DFT results

| compound | space group | case | method | remark | CBM effective mass [mₑ] | measured |
|---|---|---|---|---|---|---|
| HfS<sub>4</sub>Ti | C2/m, #12 | - | BEEF-vdW | - | 0.62 | - |
| ScN | P42/mnm | on the lattice of GaN | HSEsol | - | 0.45 | - |
| wurtzite ZnSe | P63mc | +1.5% uniaxial strain along [11-20] | r2SCAN meta-GGA | - | 0.13 | unstrained ZnSe (zincblende, F-43m): electron mass = 0.14 m_e |
| Ba<sub>4</sub>BiOP | I4mm, #107 | - | DFT (PBEsol) | - | 0.17 | - |
| Al2TeO6 | P-31m | +3% biaxial strain in the (11-20) plane | HLE16 | - | 0.31 | - |
| C3H9BrSn | P21/m | - | HLE17 | doubtful | 0.90 | - |
| hexagonal zinc telluride | P6<sub>3</sub>mc, #186 | -2% uniaxial strain along [11-20] | rMGGAC | - | 0.24 | unstrained ZnTe (cubic (Td), F-43m): electron mass = 0.12 m_e (single crystal) |
| FeSbTe | P2<sub>1</sub>/c, #14 | +0.75% uniaxial strain along [100] | DFT (PBEsol) | doubtful | 1.71 | - |
| Ne | Im-3m | - | r2SCAN+D3(BJ) | - | 0.76 | Ne (solid, Fm-3m): electron mass = 0.5 m_e (from Wannier series of CH3I impurity, impurity exciton spectra) |
| InMgRhZr | F-43m, #216 | - | DFT-LDA | - | 0.71 | - |
| C<sub>18</sub>H<sub>8</sub>B<sub>2</sub>N<sub>4</sub>O<sub>4</sub> | P-1, #2 | at 1 GPa | HSE06+D3(BJ) | - | 2.35 | - |
| cubic perovskite TlNiF3 | Pm-3m | - | PBEsol+U | - | 0.93 | - |